| formula | space group | method | remark | result | experimental value |
|---|---|---|---|---|---|
| LaAu3Al3 | Pmmn | r2SCAN | - | reflectance (450 nm) 50 %; reflectance (550 nm) 50 %; reflectance (633 nm) 56 %; reflectance (650 nm) 57 % | - |
| Pb4Sr5 | Pnma, #62 | r2SCAN | - | states at the Fermi level 0.70 per eV per atom | - |
| F6GaPu | R-3m, #166 | r2SCAN | - | site moments (Pu) 4.40 μB | - |
| Na2PdSe2 | Cmc2_1, #36 | r2SCAN shifted to the HSE06 gap | - | refractive index at 589 nm (along a) 4.06; refractive index at 589 nm (along b) 2.85; refractive index at 589 nm (along c) 3.22 | - |
| La3Pt2Zn9 | Immm, #71 | r2SCAN | - | states at the Fermi level 0.42 per eV per atom | - |
| Cd3(CO3)(SeO3)(OH)2 | Pnma | r2SCAN+rVV10 shifted to the HSE06 gap | - | refractive index at long wavelengths 1.81; electronic permittivity 3.29; refractive index at 589 nm 1.84; birefringence at long wavelengths 0.048; birefringence at 589 nm 0.051; Abbe number 42 | - |
| B2Bi2O7Zn | Pba2, #32 | r2SCAN | - | elastic constant (C11) 174 GPa; elastic constant (C12) 65.4 GPa; elastic constant (C13) 72.3 GPa; elastic constant (C22) 133 GPa; elastic constant (C23) 88.1 GPa; elastic constant (C33) 180 GPa | - |
| Al2Ge4La3 | C2/m, #12 | r2SCAN | - | permittivity at 633 nm (ε1) 1.4; permittivity at 633 nm (ε2) 22 | - |
| Nb3S4 | P63/m | r2SCAN | - | mean interband ε2 from 800 to 2500 nm 12 | - |
| AsSe5Y5 | C2/m, #12 | r2SCAN+rVV10 | - | resistivity times mean free path along worst axis 33.0 ×10⁻¹⁶ Ω m² | - |
| Ga2STe2 | Imm2, #44 | r2SCAN+rVV10 | - | volume 28.3 Å³/atom | - |
| P3Ru4Y | P4/mmm, #123 | r2SCAN | - | field gradient Vzz (Y) -7.43 ×10²¹ V/m²; field gradient's asymmetry (Y) 0.00; field gradient Vzz (Ru) 1.77 ×10²¹ V/m²; field gradient's asymmetry (Ru) 0.74; quadrupole coupling size (Ru) 19.7 MHz; highest NQR line (Ru) 5.42 MHz | - |
| La3Tc2O10 | C2/m | r2SCAN | - | electrons per atom (filled shells, La 5d) 1.1; band centre from the valence band top (filled shells, La 5d) -3.88 eV; electrons per atom (filled shells, La 4f) 0.2; band centre from the valence band top (filled shells, La 4f) -2.78 eV; electrons per atom (filled shells, Tc 4d) 4.5; band centre from the valence band top (filled shells, Tc 4d) -5.22 eV | - |
| CuNbSe2 | P6_3mc, #186 | r2SCAN | - | shear modulus 48.7 GPa; Young's modulus 127 GPa; Poisson ratio 0.30; density 6.92 g/cm³; hydrostatic bulk modulus 103 GPa; universal anisotropy index 0.15 | - |
| Sr2Mn(OH)6 | P21/c | r2SCAN+U | - | largest spin moment within a sphere 4.20 μB; mean spin splitting in the top 1 eV of filled states 0.006 eV; mean spin splitting in the bottom 1 eV of empty states 0.026 eV; best other order less best altermagnet 0.1 meV per magnetic atom | - |
| Pd5RhTi6 | Immm, #71 | r2SCAN | - | net moment 0.00 μB/atom | - |
| CoP2U | P4/nmm, #129 | r2SCAN | - | magnetisation 0.47 T; spin polarisation at Fermi level 70 % | - |
| AuIr3Sn4Sr2 | P-4m2, #115 | r2SCAN | - | states at the Fermi level per eV per atom of its element (Sr 4d) 0.50; states at the Fermi level per eV per atom of its element (Ir 5d) 0.78; states at the Fermi level per eV per atom of its element (Au 5d) 0.12; states at the Fermi level per eV per atom of its element (Sn 5s) 0.057; states at the Fermi level per eV per atom of its element (Sn 5p) 0.47 | - |
| Co2SiZr2 | Cmmm, #65 | r2SCAN | metallic, and in good metals electrons carry most of the heat | bulk over shear modulus 2.17; longitudinal sound speed 5.38 km/s; transverse sound speed 2.87 km/s; mean sound speed 3.21 km/s; Debye temperature 379 K; minimum lattice thermal conductivity 0.97 W/(m K) | - |
| C6ScTa5 | C2/m, #12 | r2SCAN | - | states at Fermi level with spin-orbit coupling 0.26 per eV per atom; cohesive energy with spin-orbit coupling 8.05 eV/atom | - |
| Sc2O3 | R-3 | r2SCAN | - | calculated band gap 4.67 eV | Sc2O3 (Ia-3): band gap 6.0 eV (approximate) |
| ErNi10Si2 | P4/nmm, #129 | r2SCAN | - | resistivity times mean free path along worst axis 16.9 ×10⁻¹⁶ Ω m²; spin polarisation of current 27 % | - |
| Y3Zn2Ga | P4/mmm | r2SCAN | - | electrons per atom (filled shells, Ga 4p) 2.4; band centre from the Fermi level (filled shells, Ga 4p) -1.90 eV | - |
| Sr6TeSe5 | C2/m | r2SCAN+rVV10 | - | elastic constant (C11) 81.3 GPa; elastic constant (C12) 22.2 GPa; elastic constant (C13) 30.2 GPa; elastic constant (C22) 81.2 GPa; elastic constant (C23) 30.1 GPa; elastic constant (C33) 73.4 GPa | - |